compound & space group & case & functional & remark & net spin magnetization integrated over the cell [μ_B] & largest on-site spin moment [μ_B] \\
\hline
CdZnW2O8 & P2 & neutral H interstitial, 24-atom cell & DFT-PBE & - & 1 & 0.846 \\
defect chalcopyrite cadmium gallium selenide & - & neutral point defect Va_Ga (site 1 of 2), 35-atom simulation cell & DFT-PBE & - & 1 & 0.121 \\
wurtzite AlAs & P63mc & neutral H interstitial, 36-atom cell & DFT-PBEsol & doubtful & 0.228 & 0.012 \\
cesium oxide & #166 & neutral point defect Va_Cs, 36-atom simulation cell & PBE+D3 & - & 0.999 & 0.159 \\